Simulation summary

Hf3ZrS8 (P2/m)
functional: HSE06+D3
energy relative to the R-3m ordering: -0.030 meV/atom

Ba2PdS (Fd-3m)
functional: DFT (PBEsol)
energy relative to the R-3m ordering: 0.721 meV/atom
mh* (harmonic average over directions): 0.613 m_0

TiAg (Fd-3m)
functional: HSE06 hybrid DFT
remark: doubtful: it includes the strain energy of another functional's geometry
energy relative to the R-3m ordering: -66.88 meV/atom

Cs4AsI (Imma)
functional: optPBE-vdW
remark: doubtful: it includes the strain energy of another functional's geometry
energy relative to the R-3m ordering: -5.638 meV/atom

CaZrN2 (Imma)
functional: r2SCAN+SOC
remark: doubtful: it includes the strain energy of another functional's geometry
energy relative to the R-3m ordering: 139.8 meV/atom

L10 PdAu
functional: DFT (PBEsol)
energy relative to the R-3m ordering: -19.89 meV/atom

SrScS2 (Imma), chemically ordered, C2/m
functional: MS2
remark: doubtful: it includes the strain energy of another functional's geometry
energy relative to the R-3m ordering: 75.24 meV/atom

AISe (Fd-3m)
functional: DFT (PBEsol)
energy relative to the R-3m ordering: 0.190 meV/atom